With PBE, we obtain for Al3InPAs3 (space group Pmm2) a G_Hill of 37.41 GPa, an aggregate Young's modulus Y (VRH) of 94.30 GPa, an enthalpy of mixing ΔH_mix from the Pmm2 end members In4PAs3 and Al4PAs3 of 11.06 meV/atom, a Hill-averaged Poisson ratio of 0.260, a Vickers hardness HV from an empirical formula of 5.649 GPa and a polycrystalline longitudinal sound velocity of 5.457 km/s. Calculations on an As substitutional on Si (site 1 of 5) in Ge7Si5 (space group R3) (1/10 substitution) with r2SCAN yield an a-axis length of 6.824 angstrom, a c lattice constant of 19.43 angstrom, an average nearest-neighbor distance at the 4-coordinate dopant site of 2.478 angstrom and a volume change per atom of 1.068 %.